When substitutional Zr on the Rh site at the Σ3 (111)[1-10] symmetric tilt grain boundary of CsCl-type RhAl (area per solute atom of 0.61 nm²) is calculated with r2SCAN meta-GGA (remark: not checked against measurements), the segregation energy at the most stable site, relative to a substitutional site in bulk RhAl (negative = favorable segregation) is -2.45 eV.